Calculated properties

- IrSi in Pnma, Al on Si's site, rich limits set by the pure elements or spontaneous vacancies, ignoring other compounds: PBEsol on r²SCAN geometries (remark: not checked against measurements) solution energy (Ir-rich, Al from bulk Al) -1.11 eV, solution energy (Si-rich, Al from bulk Al) 0.35 eV
- interstitial Ge in amorphous AlN, q = +2 e, Fermi level in mid-gap, arithmetic mean over the global-minimum sites of the cells: HSE06 on r²SCAN geometries (remark: not checked against measurements; a learned potential made the glass) solution energy (against a free Ge atom) -1.91 eV
- hexagonal MoP in P-6m2, no. 187, point defect Cr_Mo, chemical-potential range limited by precipitation of the pure elements or by vacancies forming spontaneously, without other compounds as competing phases: PBEsol on r²SCAN geometries (remark: not checked against measurements) solution energy (Mo-rich, Cr from bulk Cr) 0.55 eV, solution energy (P-rich, Cr from bulk Cr) -0.97 eV
- hexagonal Pd2Si in P-62m, no. 189, point defect Cu_i: optB86b-vdW on r²SCAN geometries (remark: not checked against measurements) solution energy (against bulk Cu) 0.39 eV
- interstitial Rh in amorphous Zr2Al2O7, q = +1 e, Fermi level in mid-gap, arithmetic mean over the global-minimum sites of the cells: HSE06 on r²SCAN geometries (remark: not checked against measurements; a learned potential made the glass) solution energy (against a free Rh atom) -2.96 eV
- extra Y atom in amorphous SiOₓ with x = 1.5, q = +1 e, Fermi level in mid-gap, arithmetic mean over the global-minimum sites of the cells: PBEsol on r²SCAN geometries (remark: not checked against measurements; the glass is a bond-switching model; the glass settled further in some cells) solution energy (against bulk Y) -0.07 eV, solution energy (against a free Y atom) -4.68 eV
- Ta2N in P-31m, Ge on Ta's site, rich limits set by the pure elements or spontaneous vacancies, ignoring other compounds: PBEsol on r²SCAN geometries (remark: not checked against measurements) solution energy (Ta-rich, Ge from bulk Ge) 3.17 eV, solution energy (N-rich, Ge from bulk Ge) 1.58 eV
- an extra W atom in amorphous Al3O3N, charge +3, Fermi level at mid-gap, mean over cells' lowest sites: HSE06 on r²SCAN geometries (remark: not checked against measurements; a learned potential made the glass) solution energy (against a free W atom) -4.28 eV
- amorphous Al2SiO5, one Kr atom, at one cell's lowest site, centred 2.91 Å from the nearest atom of the undisturbed glass, closest contact Kr to O 3.01 Å: r²SCAN+rVV10 (remark: not checked against measurements; a learned potential made the glass) solution energy (from the free gas, negative if bound) -0.22 eV, zero-point correction to the solution energy 0.01 eV
- tetragonal Ta in P4_2/mnm, no. 136, point defect Pd_Ta, most stable of the symmetry-inequivalent sites: RPBE on r²SCAN geometries (remark: not checked against measurements) solution energy (against bulk Pd) -0.77 eV
- tetragonal Ta4N3 in I4/mmm, no. 139, interstitial vanadium, NaCl-derived structure with ordered structural vacancies: optB86b-vdW on r²SCAN geometries (remark: not checked against measurements) solution energy (against bulk V) 5.94 eV
- an extra Co atom in amorphous GeS2, charge +2, Fermi level at mid-gap, mean over cells' lowest sites: r²SCAN+rVV10 on r²SCAN geometries (remark: not checked against measurements; a learned potential made the glass; the guest binds to a flaw of the glass in some cells) solution energy (against bulk Co) 1.44 eV, solution energy (against a free Co atom) -3.45 eV
- hexagonal Hf in P6_3/mmc, no. 194, point defect Ir_Hf: RPBE on r²SCAN geometries (remark: not checked against measurements) solution energy (against bulk Ir) -0.69 eV
- an extra Ni atom in amorphous WO3, charge +2, Fermi level at mid-gap, mean over cells' lowest sites: r2SCAN meta-GGA (remark: not checked against measurements; a learned potential made the glass; the glass settled further in some cells) solution energy (against bulk Ni) -2.68 eV, solution energy (against a free Ni atom) -7.27 eV
- CoSi2 in Fm-3m, interstitial Ga: PBEsol on r²SCAN geometries (remark: not checked against measurements; a lower, disordered structure isn't counted; it pushes an atom of Co off its site) solution energy (against bulk Ga) 1.58 eV
- cubic AlOs in Pm-3m, no. 221, point defect I_i, ground-state site, kick-out geometry with I on the Al site, I neighbors: 8 Os and 7 Al, matrix Al shifted off-lattice, I source gas: I2: RPBE on rescaled r²SCAN geometries (remark: not checked against measurements; the lowest interstitial has a host atom off its site, which may take a high barrier to reach; the small cell strains the interstitial, raising its energy) solution energy (without zero-point energy) 10.18 eV, solution energy (with zero-point energy from r2SCAN) 10.21 eV
- tetragonal Nb4N3 in I4/mmm, no. 139, boron trapped by the nitrogen vacancy, lowest-energy N site, B with 6 Nb neighbours, incl. vacancy formation energy, μ(B) from α-B (rhombohedral), μ(N) from elemental N: r²SCAN+rVV10 on rescaled r²SCAN geometries (remark: not checked against measurements; a site further from the vacancy may bind it more) solution energy (without zero-point energy) 1.90 eV
- interstitial Y atom in organosilicate glass (SiCOH) with 25% CH2 bridges, q = +1 e, Fermi level in mid-gap, arithmetic mean over the global-minimum sites of the cells: PBEsol on r²SCAN geometries (remark: not checked against measurements; the glass is a bond-switching model) solution energy (against bulk Y) -0.20 eV, solution energy (against a free Y atom) -4.81 eV
- cubic CoSi in P2_13, no. 198, bromine trapped by the silicon vacancy, Br coordination: 7 Co + 6 Si, vacancy E_f included, Br ref.: HBr with H2 evolved, Si ref.: pure element: RPBE on rescaled r²SCAN geometries (remark: not checked against measurements) solution energy (without zero-point energy) 5.84 eV, solution energy (with zero-point energy from r2SCAN) 5.85 eV
- orthorhombic Ni2Si in Pnma, no. 62, sulfur trapped by the nickel vacancy, vacancy-trapped S, energetically preferred among inequivalent Ni sites, 8 Ni nearest neighbours, plus one Si atom transferred from its own site to an Ni site, vacancy creation counted, S from S2 gas, extracted Ni to the pure element: r²SCAN+rVV10 on rescaled r²SCAN geometries (remark: not checked against measurements) solution energy (without zero-point energy) 2.44 eV, solution energy (with zero-point energy from r2SCAN) 2.48 eV
- an extra Ge atom in hydrogenated amorphous silicon carbide (SiC:H) with 42% H, charge +2, Fermi level at mid-gap, mean over cells' lowest sites: PBEsol on r²SCAN geometries (remark: not checked against measurements; the glass is a bond-switching model; charge or spin leaves the guest in some cells) solution energy (against bulk Ge) 3.82 eV, solution energy (against a free Ge atom) -0.33 eV
- WN in Pm-3m, K on W's site, rich limits set by the pure elements or spontaneous vacancies, ignoring other compounds: optB86b-vdW on r²SCAN geometries (remark: not checked against measurements) solution energy (W-rich, K from bulk K) 7.30 eV, solution energy (N-rich, K from bulk K) 6.21 eV
- an extra Na atom in amorphous MoN, relaxed from the largest voids, mean over sites: RPBE on r²SCAN geometries (remark: not checked against measurements; a learned potential made the glass; the glass settled further at some sites) solution energy (against bulk Na) 0.45 eV
- Mo3Si in Pm-3n, interstitial S, most stable site, S taken from H2S with release of H2: r²SCAN+rVV10 on rescaled r²SCAN geometries (remark: not checked against measurements) solution energy (without zero-point energy) 5.76 eV, solution energy (with zero-point energy from r2SCAN) 5.70 eV
- cubic TiRu in Pm-3m, no. 221, point defect K_Ru: r2SCAN meta-GGA (remark: not checked against measurements) solution energy (against bulk K and bulk Ru) 7.91 eV
- cubic NiSi2 in Fm-3m, no. 225, nitrogen trapped by the silicon vacancy, N coordinated by 3 Si and 1 Ni, vacancy formation energy included, N referenced to N2 gas and removed Si to elemental Si: r²SCAN+rVV10 on rescaled r²SCAN geometries (remark: not checked against measurements) solution energy (without zero-point energy) 1.56 eV, solution energy (with zero-point energy from r2SCAN) 1.60 eV
- cubic AlCo in Pm-3m, no. 221, bromine trapped by the aluminum vacancy, Br coordination: 8 Co + 6 Al, vacancy E_f included, Br ref.: HBr with H2 evolved, Al ref.: pure element: r2SCAN meta-GGA (remark: not checked against measurements; run without spin, though r2SCAN would give the crystal moments) solution energy (without zero-point energy) 6.72 eV, solution energy (with zero-point energy) 6.71 eV
- orthorhombic RhSi in Pnma, no. 62, point defect P_i, energetically most favorable site, gaseous P2 as the P reservoir: r²SCAN+rVV10 on rescaled r²SCAN geometries (remark: not checked against measurements; the lowest interstitial has a host atom off its site, which may take a high barrier to reach; in the undisturbed crystal it would dissolve less, bind to vacancies more strongly and perhaps move faster) solution energy (without zero-point energy) 1.40 eV, solution energy (with zero-point energy from r2SCAN) 1.43 eV
- amorphous SiO2 (OH/Si = 1/6, modeled as Si36O75H6), one NO molecule, lowest-energy interstitial site of one cell, centre 3.14 Å from the nearest pristine host atom, shortest contact with the host N···O 2.90 Å: r²SCAN+rVV10 (remark: not checked against measurements; the glass is a bond-switching model; the search can miss sites where the gas takes an electron or reacts) solution energy (from the free gas, negative if bound) -0.36 eV, zero-point correction to the solution energy 0.03 eV
- orthorhombic MoN in Pnma, no. 62, point defect Y_Mo: PBEsol on r²SCAN geometries (remark: not checked against measurements; the perfect host can distort, which makes this less sure) solution energy (against bulk Y and bulk Mo) -0.86 eV
- trigonal W2C in P-31m, no. 162, point defect Pt_C, most stable of the symmetry-inequivalent sites, chemical-potential limits from the pure elements or the onset of spontaneous vacancies, other compounds neglected: r2SCAN meta-GGA (remark: not checked against measurements) solution energy (W-rich, Pt from bulk Pt) 4.55 eV, solution energy (C-rich, Pt from bulk Pt) 4.63 eV
- Re in P63/mmc, V on Re's site: RPBE on r²SCAN geometries (remark: not checked against measurements) solution energy (against bulk V) 0.31 eV